Calculated properties

| formula | space group | case | method | remark | ²⁷Al isotropic hyperfine coupling constant [MHz] | ²⁷Al anisotropic hyperfine constant b (A∥ = a + 2b) [MHz] |
|---|---|---|---|---|---|---|
| wurtzite AlN | P63mc | Ge on Al's site next to a vacancy of N, charge -3, spin 1/2, about Cs symmetry, nucleus: Al with 3 N at 1.91 to 1.92 Å and 1 Ge at 2.37 Å, 2.37 Å from the atom with the most spin | DD-PBE0 on HSE06 geometries | the isotropic part lacks core polarization | -21.8 | 1.33 |
| sapphire (aluminium oxide) | - | fluorine–hafnium complex (F_O–Hf_Al), charge -1, spin 1/2, about C1 symmetry, nucleus: Al with 5 O at 1.81 to 2.05 Å, 2.68 Å from the atom with the most spin | HSE06 | the isotropic part lacks core polarization | 225 | 14.2 |